DFT results

Compound	Space group	Theory	Result	experiment
PbSnTa$_2$S$_4$	#160	r2SCAN+rVV10	density 7.91 g/cm³; energy above competing phases 78 meV/atom; cohesive energy 5.37 eV/atom; states at Fermi level 0.47 per eV per atom	-
MgS	Pnma	r2SCAN	density 2.02 g/cm³; energy above competing phases 58 meV/atom; cohesive energy 3.95 eV/atom	MgS (Fm-3m): cohesive energy 4 eV per atom (from formation heats); MgS (cubic, Fm-3m): density 2.68 g/cm³ (298 K)
LaAgPoO	#129	r2SCAN	density 8.33 g/cm³; energy above competing phases 25 meV/atom; cohesive energy 4.93 eV/atom	-
Tl$_2$Hf$_5$N$_4$	#166	r2SCAN	density 13.66 g/cm³; energy above competing phases 111 meV/atom; cohesive energy 6.33 eV/atom; states at Fermi level 0.34 per eV per atom	-
NaGaSnP$_2$	#160	r2SCAN+rVV10	density 3.90 g/cm³; energy above competing phases 40 meV/atom; cohesive energy 3.35 eV/atom	-
bixbyite Al$_2$O$_3$	#206	PBEsol	density 3.83 g/cm³; energy above competing phases 35 meV/atom	Al2O3 (corundum, R-3c): density 4 g/cm³ (298 K)
La$_3$O	#167	r2SCAN	density 6.39 g/cm³; energy above competing phases 68 meV/atom; cohesive energy 5.12 eV/atom; states at Fermi level 0.84 per eV per atom	-
GaNbSi$_{22}$O$_{48}$	#1	r2SCAN+rVV10	density 2.85 g/cm³; energy above competing phases 29 meV/atom; cohesive energy 6.50 eV/atom	-
Zn2SiO4	I-42d	r2SCAN+rVV10	density 4.71 g/cm³; energy above competing phases 5 meV/atom; cohesive energy 5.08 eV/atom	Zn2SiO4 (willemite, R-3): density 4 g/cm³
Cr3Pt2N2	P-3m1	PBEsol	density 13.11 g/cm³; energy above competing phases 7 meV/atom; states at Fermi level 0.88 per eV per atom	-
Li$_2$Ge$_2$O$_5$	#37	r2SCAN+rVV10	density 3.57 g/cm³; energy above competing phases 60 meV/atom; cohesive energy 4.88 eV/atom	-
LiBe2BO4	Pc	r2SCAN	density 2.97 g/cm³; energy above competing phases 41 meV/atom; cohesive energy 6.07 eV/atom	-
ScHfP$_2$	#129	r2SCAN+rVV10	density 6.55 g/cm³; energy above competing phases 24 meV/atom; cohesive energy 6.08 eV/atom; states at Fermi level 0.26 per eV per atom	-
Cd$_3$Sb$_2$O$_6$	#55	r2SCAN	density 5.30 g/cm³; energy above competing phases 35 meV/atom; cohesive energy 3.61 eV/atom	-
CsLiB$_2$C$_{14}$	#10	r2SCAN	density 2.52 g/cm³; energy above competing phases 13 meV/atom; cohesive energy 6.87 eV/atom	-
Zr2Si2SbTe	P4/nmm	r2SCAN	density 6.53 g/cm³; energy above competing phases 47 meV/atom; cohesive energy 4.98 eV/atom; states at Fermi level 0.28 per eV per atom	-
monoclinic WO$_2$	#14	r2SCAN+U	density 10.46 g/cm³	density 10.8 g/cm³
Zn$_6$Ga$_{11}$Al$_3$Ge$_6$N$_{26}$	#143	r2SCAN	density 5.77 g/cm³; energy above competing phases 37 meV/atom; cohesive energy 4.40 eV/atom	-
Ag	#8	r2SCAN+rVV10	density 10.32 g/cm³; energy above competing phases 37 meV/atom; cohesive energy 3.13 eV/atom; states at Fermi level 0.28 per eV per atom	Ag (Fm-3m): density 10.5 g/cm³ (bulk), cohesive energy 2.95 eV per atom (0 K)
Co$_4$IrPt$_4$	#12	r2SCAN	density 16.50 g/cm³; cohesive energy 5.46 eV/atom; states at Fermi level 0.839 per eV per atom	-
Pd$_8$AuZn$_2$	#12	r2SCAN	density 11.99 g/cm³; energy above competing phases 4 meV/atom; cohesive energy 3.84 eV/atom; states at Fermi level 0.69 per eV per atom	-
LaAgO$_3$	#57	r2SCAN	density 6.53 g/cm³; energy above competing phases -8 meV/atom; cohesive energy 5.06 eV/atom	-
Mn$_3$O$_2$(TeO$_3$)$_2$	#5	r2SCAN+rVV10	density 5.23 g/cm³; energy above competing phases 65 meV/atom; cohesive energy 4.57 eV/atom	-
In2AlAs3	Cc	r2SCAN+rVV10	density 5.10 g/cm³; energy above competing phases 3 meV/atom; cohesive energy 3.48 eV/atom	-